monoclinic WO₂(TeO₃) (Cc, No. 9) | r2SCAN | Psp 64.6 μC/cm2 | switching energy barrier ΔE (upper limit) 17.1 meV per atom | polar double-well depth (upper bound) 17.1 meV per atom | intrinsic coercive field Ec (upper bound) 4.7 MV/cm | excess energy of the non-polar reference phase over the polar crystal 17.1 meV per atom
monoclinic AgOF₂ (C2, No. 5) | r2SCAN+rVV10 | Psp 0.4 μC/cm2 | switching energy barrier ΔE (upper limit) 36.3 meV per atom | polar double-well depth (upper bound) 36.3 meV per atom | excess energy of the non-polar reference phase over the polar crystal 36.3 meV per atom
monoclinic La₂Ti₂O₇ (P2₁, No. 4) | r2SCAN | Psp 28.7 μC/cm2 | switching energy barrier ΔE (upper limit) 8.6 meV per atom | polar double-well depth (upper bound) 7.1 meV per atom | intrinsic coercive field Ec (upper bound) 12.2 MV/cm | excess energy of the non-polar reference phase over the polar crystal 7.1 meV per atom [experiment: spontaneous polarisation 5 μC/cm²]
rhombohedral MgPtO₃ (R3c, No. 161) | r2SCAN | Psp 56.7 μC/cm2 | switching energy barrier ΔE (upper limit) 129 meV per atom | polar double-well depth (upper bound) 129 meV per atom | intrinsic coercive field Ec (upper bound) 54.8 MV/cm | excess energy of the non-polar reference phase over the polar crystal 129 meV per atom
monoclinic TaNbO₅ (Cc, No. 9) | r2SCAN | Psp 89.0 μC/cm2 | switching energy barrier ΔE (upper limit) 41.7 meV per atom | polar double-well depth (upper bound) 6.3 meV per atom | intrinsic coercive field Ec (upper bound) 23.9 MV/cm | excess energy of the non-polar reference phase over the polar crystal 6.3 meV per atom
monoclinic NbOBr₂ (C2, No. 5) | r2SCAN+rVV10 | Psp 20.5 μC/cm2 | switching energy barrier ΔE (upper limit) 2.1 meV per atom | polar double-well depth (upper bound) 2.1 meV per atom | intrinsic coercive field Ec (upper bound) 1.1 MV/cm | excess energy of the non-polar reference phase over the polar crystal 2.1 meV per atom
orthorhombic ScNbO₄ (Pnc2, No. 30) | r2SCAN | Psp 0.4 μC/cm2 | switching energy barrier ΔE (upper limit) 46.4 meV per atom | polar double-well depth (upper bound) 24.0 meV per atom | excess energy of the non-polar reference phase over the polar crystal 24.0 meV per atom
monoclinic Ca₂Ta₂O₇ (P2₁, No. 4) | r2SCAN | Psp 10.7 μC/cm2 | switching energy barrier ΔE (upper limit) 7.4 meV per atom | polar double-well depth (upper bound) 7.4 meV per atom | intrinsic coercive field Ec (upper bound) 18.2 MV/cm | excess energy of the non-polar reference phase over the polar crystal 7.4 meV per atom
monoclinic NaCaBe₂(BO₃)₂F (Cc, No. 9) | r2SCAN | Psp 1.5 μC/cm2 | switching energy barrier ΔE (upper limit) 5.8 meV per atom | polar double-well depth (upper bound) 5.8 meV per atom | intrinsic coercive field Ec (upper bound) 106 MV/cm | excess energy of the non-polar reference phase over the polar crystal 5.8 meV per atom
MoO3 (Pc) | r2SCAN | Psp 96.5 μC/cm2 | switching energy barrier ΔE (upper limit) 74.4 meV per atom | polar double-well depth (upper bound) -14.7 meV per atom | intrinsic coercive field Ec (upper bound) 36.2 MV/cm | excess energy of the non-polar reference phase over the polar crystal -10.4 meV per atom
Ba2VO4 (P21/c) | r2SCAN+U | Psp 0.0 μC/cm2
monoclinic KYGeS₄ (P2₁, No. 4) | r2SCAN+rVV10 | Psp 11.3 μC/cm2 | switching energy barrier ΔE (upper limit) 11.0 meV per atom | polar double-well depth (upper bound) 11.0 meV per atom | intrinsic coercive field Ec (upper bound) 9.7 MV/cm | excess energy of the non-polar reference phase over the polar crystal 11.0 meV per atom
monoclinic Zn₄V₂O₉ (P2₁, No. 4) | r2SCAN | Psp 13.9 μC/cm2 | switching energy barrier ΔE (upper limit) 7.3 meV per atom | polar double-well depth (upper bound) 5.0 meV per atom | intrinsic coercive field Ec (upper bound) 24.6 MV/cm | excess energy of the non-polar reference phase over the polar crystal 5.1 meV per atom
La4Zr3O12 (P1) | r2SCAN | Psp 39.2 μC/cm2 | switching energy barrier ΔE (upper limit) 53.3 meV per atom | polar double-well depth (upper bound) 53.3 meV per atom | intrinsic coercive field Ec (upper bound) 22.9 MV/cm | excess energy of the non-polar reference phase over the polar crystal 53.3 meV per atom
orthorhombic VP₂O₇ (Fdd2, No. 43) | r2SCAN+U | Psp 43.1 μC/cm2 | switching energy barrier ΔE (upper limit) 76.6 meV per atom
monoclinic Ca₁₁Mn₂N₁₀ (Cm, No. 8) | r2SCAN | Psp 26.3 μC/cm2 | switching energy barrier ΔE (upper limit) 38.1 meV per atom | polar double-well depth (upper bound) 38.1 meV per atom | intrinsic coercive field Ec (upper bound) 26.4 MV/cm | excess energy of the non-polar reference phase over the polar crystal 38.1 meV per atom